Crystal	Symmetry	System	Method	Remark	Result
α-NbO2	I4_1/a, tetragonal	carbon atom occupying an oxygen lattice site, on the 16f site with 3 Nb neighbours at a mean 2.04 Å	r2SCAN	-	Q_Bader(C), q = 0 -1.42 e; Q_Bader(C), q = -1 -1.41 e; Q_Bader(C), q = -2 -1.40 e
Ga2O3 in the amorphous phase	-	O atom (neighbours Ga at 1.82 Å (which has 5 O), Ga at 1.82 Å (4 O), Ga at 1.93 Å (5 O)), defect-free, quenched sample 7, 1 eV broadening, energy scale calibrated to ZnO's measured peak	r2SCAN with half a core hole	not checked against measurements; a learned potential made the glass	absolute height of the 1st of 3 peaks in the oxygen K-edge absorption spectrum 0.94 Mb; O K-edge XAS intensity at the top of peak 2 of 3 (as a cross section) 1.05 Mb; σ_abs at the 3rd of 3 O K-edge peaks 0.94 Mb
diamond cubic Si	Fd-3m, cubic	chromium at an interstitial site next to a substitutional indium atom, charge +1, spin 2, about Cs symmetry, nucleus: Si with 4 Si at 2.33 to 2.41 Å and 1 Cr at 2.56 Å, 2.56 Å from the atom with the most spin	DD-PBE0 on HSE06 geometries	-	net spin within the atom's Voronoi cell 0.065 electrons
perovskite SrZrO3 with 1 Al for Zr and 1 Nb for Zr in 8 formula units	-	lowest arrangement found, stress-free, space group P-1, pseudocubic axes a ≤ b ≤ c	PBEsol on r2SCAN+rVV10 geometries	this method missed its lab check	electronic contribution to the permittivity along a 4.71; ε_∞ (E ∥ b) 4.71; cc component of the high-frequency dielectric tensor ε_∞ 4.71
the reaction CH3CH2OH* → CH3CHOH* + H* on Ru(0001) precovered with 1.3 cod per nm²	-	1.59 nm² cell, cod: 1,5-cyclooctadiene	r2SCAN+rVV10//rev-vdW-DF2	the same calculation in rev-vdW-DF2 missed its lab check on clean surfaces' barriers; it binds differently on the clean surface; the clean surface's cell may differ in width	coverage-induced shift of the transition-state energy from its clean-surface value, both relative to the gas phase 0.35 eV
PSG with a cation fraction P/(P + Si) of 1/9 (model Si32P4O74)	-	reaction P=O + H2 → P(H)-OH of one molecule with one P=O bond, at one 1.45 Å bond picked as typical, with the attacked P bonded to O at 1.45, O at 1.57, O at 1.58 and O at 1.58 Å, and the double bond's O to 1 P	r2SCAN on r2SCAN+rVV10 geometries	not checked against measurements; the glass is a bond-switching model	energy of the pre-reaction complex relative to the gas-phase molecule and the bare glass -0.02 eV
bare Co(0001)	-	band of the symmetric Co-Mo stretch of Mo bonded to three Cl, five Co and O (mixed with the motion of the slab's own bonds; one mode per cell) at the reacting site after the step MoOCl4 → MoOCl3* + Cl*, 0.8 nm² cell	r2SCAN+rVV10	the product may have lower forms; less sure, as it couples to atoms that were held	contrib. of named motion to band 42 %
monoclinic HfO2	P21/c	Lu on Hf's site next to S on O's site, charge -1, on the O site with 3 Hf at 2.04 to 2.14 Å, atom: Lu with 6 O at 2.14 to 2.33 Å and 1 S at 2.63 Å, part of the defect	PBEsol ΔSCF on r2SCAN geometries	such values missed their lab check, which had only other elements	ΔE_B(Lu 4d) relative to Lu_Hf (q = -1) 0.11 eV
non-crystalline InGaZnO4 with OH, rearranged, then with 6.9 fluorine per nm² replacing OH	-	recoil ejection of GaF from the surface, kick along the outward normal to the group GaF as a whole with ligands that it shared with its neighbours, which has 3 Ga-O, 1 Ga-F and 1 F-In bonds to the surface and whose Ga lies 1.70 Å below the highest atom, 1.16 nm² cell at 0 K, one trajectory after a recoil of 14.17 eV, the departing fragment being the kicked atoms with any ligands that hung on them, less any that have broken away	r2SCAN molecular dynamics	a learned potential made the glass	rise of the departing fragment at 96.14 fs 3.53 Å; rise of the departing fragment at 120.14 fs 4.05 Å; rise of the departing fragment at 146.6 fs 4.51 Å; rise of the departing fragment at 180.91 fs 5.03 Å; rise of the departing fragment at 218.61 fs 5.52 Å; rise of the departing fragment at 260.04 fs 6.01 Å
a-InGaO (In:Ga = 1:1)	-	H atom (of a hydroxyl; nearest O at 1.020 and 1.54 Å; its O has In at 2.14 Å (which has 5 O), In at 2.19 Å (5 O), In at 2.34 Å (5 O)) at interstitial H (charge -1; as a hydroxyl; nearest metals Ga at 2.5 Å, In at 2.5 Å, In at 2.7 Å, In at 2.7 Å and In at 2.8 Å)	LAK on r2SCAN geometries	such values missed their lab check, which had only other elements; a learned potential made the glass; it may ionize in a larger cell; metals trap two of the electrons, and in HSE06 such forms are almost never as stable as charge +1; includes a lasting rearrangement of the glass	²H C_Q 0.140 MHz; quadrupolar asymmetry 0.05
the transition state of the gas-phase abstraction Ru(PhEt)(chd) + F → Ru(cyclo[C(CH2CH2)CHCHCHCHCH])(chd) + HF	-	doublet path; PhEt: ethylbenzene, chd: 1,3-cyclohexadiene	ωB97X-D3(BJ)	-	length of the breaking C–H bond 1.45 Å; C–H Mayer BO (bond being broken) 0.49; length of the developing fluorine–hydrogen bond 1.14 Å; BO_Mayer(F–H) of the forming bond 0.48
Ga dangling bond (backed by three N) with Ge in place of the Ga near the interface of HfO2 on GaN(0001)	-	0.7 Å into the GaN from interface 1, the Ga face, (0001), of GaN against HfO2	HISS	one site in one model; a hybrid's energy for a metal is a doubtful reference; not checked against measurements	passivation reaction energy (negative if exothermic) exchanging atoms with Ge and α-Ga (Fermi level at mid-gap of GaN) 1.35 eV